Calculated properties

## monoclinic Co$_{2}$Ag$_{2}$Ir$_{3}$ [Cm, No. 8]
DFT (PBEsol) results
shortest distance from Ir to its first shell of neighbours: 2.500 Å
longest distance from Ir to its first shell of neighbours: 3.097 Å